Computed values

Na2FeO4 (Cmcm) was studied in PBE0, where its maximum spin magnetic moment on a single atom equals 1.525 μB.
Within DFT-PBEsol, ZnCu<sub>2</sub>CrN (P4/mmm, tetragonal) is found to have an a-axis length of 3.877 angstrom, a c lattice constant of 3.747 angstrom, a mass density of 7.618 g/cm³, an average nearest-neighbor distance of 2.064 angstrom, a d<sub>min</sub>(Cr–first shell) of 1.874 angstrom and a first-shell Cr bond distance (max.) of 1.874 angstrom.
Within DFT (LDA), Al<sub>2</sub>Pu (Cmmm, orthorhombic) is found to have a maximum spin magnetic moment on a single atom of 4.416 μB.
Al<sub>5</sub>Ni<sub>2</sub>Zr (I4/mmm, tetragonal) was studied in SCAN, where its D(E) averaged from about 0.2 eV below to about 0.2 eV above E<sub>F</sub> equals 0.300 states/eV per atom.